{"compound": "GeTe", "space_group": "R3m", "system": "polar rhombohedral structure, in uniaxial strain normal to (10-10), lateral lattice held", "method": "r2SCAN meta-GGA", "volume change at 4.5% tensile strain [%]": 4.5, "volume change at 6% tensile strain [%]": 6.0}
{"compound": "H-covered diamond (111) surface", "system": "reaction Cl(g) + H* → HCl(g) (abstraction by a radical) at a surface C atom, 0.88 nm² slab cell", "method": "RPBE//r²SCAN+rVV10", "remark": "not checked against measurements", "binding energy before reaction (negative if bound) [eV]": -1.07, "reaction energy from separated reactants to separated products [eV]": -0.27}
{"compound": "gas-phase abstraction Ti(N(CH3)2)2Cl2 + SiH3 → Ti(N(CH3)2)2Cl + SiH3Cl", "method": "ωB97M-V//ωB97X-D3(BJ)", "remark": "this method missed its lab check on activation energies", "298 K activation enthalpy for the doublet channel measured from the separated-reactant asymptote [kJ/mol]": -1.9}
{"compound": "aqueous-phase reaction [Zn(H2O)6]²⁺ + C10H8N2 → [Zn(C10H8N2)(H2O)4]²⁺ + 2 H2O", "system": "ligand, in any protonation state: 2,2′-bipyridine", "method": "ωB97M-V/SMD//B3LYP-D4 with no outer waters", "remark": "this method missed its lab check; the method's mean absolute error on like measurements is 9.3 log units", "log10 of the stability constant at 25 °C": 9.6, "standard Gibbs free energy of reaction at 25 °C [kJ/mol]": -54.8}
{"compound": "gallium nitride", "system": "interstitial Au (Au_i), charge +2, spin 1/2, about Cs symmetry, nucleus: Ga with 4 N at 1.95 to 1.98 Å, 2.75 Å from the atom with the most spin", "method": "DD-PBE0 on HSE06 geometries", "atomic spin population (Voronoi partitioning) [electrons]": 0.000}
{"compound": "p(2×2)-reconstructed Si(100) slab (initially adsorbate-free, tilted dimers) with Br added at a surface density of 3.4 nm⁻²", "system": "recoil ejection of Br from the surface, outermost Br atom with 1 Br-Si bond to the surface, 4.746 eV recoil along the outward surface normal, 1.18 nm² cell, 0 K, single trajectory", "method": "r²SCAN molecular dynamics", "peak restoring force on Br [eV/Å]": 2.34, "vertical rise Δz of Br at maximum force [Å]": 0.80, "polar angle of the outgoing velocity as the Br comes free [deg]": 24, "lateral KE of the ejected Br as it comes clear [eV]": 0.08, "Ek(slab) when the Br gets clear of the surface [eV]": 0.44, "maximum slab-atom displacement d_max as the Br clears the surface [Å]": 0.66}
{"compound": "aluminum nitride", "system": "interstitial Al (Al_i), M_tot = 1 μ_B at q = 0, M_tot = 0 μ_B at q = -1, metastable state at q = -1", "method": "DD-r²SCAN + one-dimensional multiphonon theory with HSE06 coupling", "remark": "depends on where the coupling is taken; such values missed their lab check badly, and real capture can be far faster", "electron capture cross-section σn at 300 K via direct multiphonon emission, defect charge q = 0 before capture [cm²]": 8.2e-18}
{"compound": "bixbyite yttrium oxide", "system": "pair made of an O vacancy and a Zr-on-Y substitution (VO–ZrY), Y site (6 × O, 2.25–2.33 Å), q = -1", "method": "r2SCAN meta-GGA", "remark": "the ground state's spin is unsure; the vacancy's electrons may be shared out unevenly", "Bader charge of one O atom 2.2 Å from the defect center [e]": -1.48, "Bader charge of one O atom 2.3 Å from the defect center [e]": -1.48, "Bader charge of one O atom 2.5 Å from the defect center [e]": -1.46, "Bader charge of one O atom 2.6 Å from the defect center [e]": -1.45, "Bader charge of one Y atom 2.8 Å from the defect center [e]": 1.79, "Bader charge of one Y atom 2.9 Å from the defect center [e]": 2.05}
{"compound": "ordered Hf0.5Zr0.5O2", "space_group": "Pc", "system": "pair made of an Y-on-Zr substitution and a C-on-O substitution (YZr–CO), polar orthorhombic phase, Hf and Zr in alternate (001) planes, charge +2, spin 1/2, on the O site with 2 Hf and 2 Zr at a mean 2.19 Å, about C1 symmetry, nucleus: O with 1 Zr at 2.09 Å, 2 Hf at 2.11 to 2.29 Å and 1 Y at 2.35 Å, 2.77 Å from the atom with the most spin", "method": "HSE06 hybrid DFT", "a_iso(¹⁷O) [MHz]": -13.7, "¹⁷O dipolar hyperfine coupling T (A∥ = a_iso + 2T) [MHz]": -4.91, "e²qQ/h for ¹⁷O [MHz]": -1.35, "quadrupole asymmetry parameter": 0.43, "atomic spin population (Voronoi partitioning) [electrons]": 0.034, "net s-electron spin within the atom's projector augmented-wave sphere [electrons]": 0.002}
{"compound": "S adatom on the Si-terminated TaSi2(10-12) surface", "system": "most favorable site, 1.0 S atoms nm⁻²", "method": "rev-vdW-DF2", "remark": "this method missed its lab check on pure metals", "S adsorption energy E_ads referenced to gas-phase H2S minus H2 (negative values are exothermic) [eV]": -2.26}
{"compound": "amorphous In-Ga-Zn-O (In:Ga:Zn = 3:1:2)", "system": "Ga atom (bonded to 4 O; 3.57 Å from the defect) at an O vacancy holding one H (charge -1; as H on metal; the missing O was bonded to 1 In and 3 Zn; nearest metals Zn at 1.7 Å, Zn at 1.9 Å, In at 2.0 Å, Zn at 2.1 Å and Zn at 3.3 Å)", "method": "r2SCAN meta-GGA", "remark": "such values missed their lab check; a learned potential made the glass; it may ionize in a larger cell; metals trap two of the electrons, and in HSE06 such forms are almost never as stable as charge +1", "⁷¹Ga quadrupole coupling C_Q (eQV_zz/h) [MHz]": 15.5, "η (EFG)": 0.44}
{"compound": "atomic O on the Si-terminated PtSi(011) surface", "system": "axes b < a < c, 1.3 O atoms/nm², most stable site", "method": "r²SCAN+rVV10 on rescaled rev-vdW-DF2 geometries", "remark": "the same calculation in rev-vdW-DF2 missed its lab check on pure metals; metastable, as a structure with a displaced host atom lies lower", "O adsorption energy E_ads referenced to gas-phase H2O minus H2 (negative values are exothermic) [eV]": -0.41}
{"compound": "reaction Ni(CH2CHCH2)(Cp)* → Ni(CH2CCH2)(Cp)* + H* on Si-terminated NiSi2(111) precovered with 5.2 I per nm²", "system": "simulation cell of 1.15 nm² in the surface plane", "method": "harmonic transition-state theory on optB88-vdW//rev-vdW-DF2", "remark": "the same calculation in rev-vdW-DF2 missed its lab check on clean surfaces' barriers; any barrier to entering the layer is left out; may be too fast, as any rise to the separated fragments isn't counted", "log10 of the reactive sticking coefficient at 300 °C, neglecting site blocking by the layer": -3.6}
{"compound": "*CH3CH2CH2CH → *CH3CH2CH2C + *H over Rh(100)", "method": "rev-vdW-DF2", "C-H bond length in the transition state (breaking bond) [Å]": 1.44, "absolute value of the transition-state imaginary frequency, frozen slab [cm^-1]": 448, "net Bader charge of the adsorbate at the transition state [e]": -0.28, "ZPE correction to the forward barrier [eV]": -0.08}
{"compound": "single gold atom on the (0001) face of zirconium", "method": "transition-state theory on PBEsol", "remark": "the same calculation in r2SCAN+rVV10 missed its lab check on barriers", "Γ_hop per path in the easiest direction at 25 °C [s⁻¹]": 1.1e+10, "Γ_hop per path in the easiest direction at 100 °C [s⁻¹]": 3e+10}
{"compound": "α-cristobalite SiO2(101) surface with 4.9 single silanol groups per nm²", "system": "Si atom (in C4H13N2O3Si; bonded to O and 2 N, and to O of the surface) of the adsorbed product of the step O-SiH(NMe2)2* + O3 → O-Si(NMe2)2(OOOH)* (earlier: SiH(NMe2)3 binds at O-H and loses NMe2 as HNMe2), adsorbed at a surface density of 0.61 × 10¹⁴ per cm²", "method": "r²SCAN ΔSCF on r²SCAN+rVV10 geometries", "remark": "its lab check passed, but had no case like this; the product may have lower forms", "Si 2p3/2 core ionization energy (relative to the vacuum level of the surface with no adsorbate, calibrated using one experimental peak) [eV]": 107.77, "Si 2p3/2 CLS relative to the substrate component [eV]": -0.87, "initial-state component of the Si 2p3/2 binding energy shift with respect to the substrate line [eV]": -0.60, "core-hole screening contribution to the Si 2p3/2 BE shift relative to the substrate signal [eV]": -0.27}